formula	space group	case	functional	D_calc [g/cc]	mean nearest-neighbour distance [Å]	distance from iron to the closest atom in its first coordination shell [Å]	longest Fe–X distance (X = first-shell neighbor) [Å]	mean transverse normal strain [%]	measured
magnetite (triiron tetraoxide)	Fd-3m, No. 227	+2% uniaxial strain along [110]	r²SCAN	5.245	1.928	1.879	2.071	-0.643	unstrained Fe3O4 (Fd-3m): density 5.2 g/cm³ (293 K)